Computed values

compound, system, theory, remark, "Cu 2p3/2 binding energy (referenced to the Fermi level, calibrated to one measured line) [eV]", Cu 2p3/2 chemical shift referenced to the substrate's own Cu 2p3/2 line [eV]
pristine copper (111) substrate, "surface Cu atom (bonded to 9 Cu, and to Ge and I of the adsorbate; level with the adsorbate-free surface's top heavy atom) beside reacted GeI4 (split into GeI (on Cu) and 3 × I (on Cu)), θ = 1.14 nm⁻²", PBEsol ΔSCF on r2SCAN+rVV10 geometries, "its lab check passed, but had no case like this; other products may be lower", 932.83, 0.02